{"compound": "intermetallic NaSn3", "space_group": "Pm-3m", "system": "under uniaxial strain of -1.2% in the [001] direction", "method": "DFT (PBEsol)", "remark": "without LO-TO splitting", "ω_max(Γ) [cm^-1]": 174}
{"compound": "Cl1 Li1 O6 Pt1", "space_group": "P312", "method": "hybrid DFT (HSE06)", "computed direct band gap [eV]": 2.860}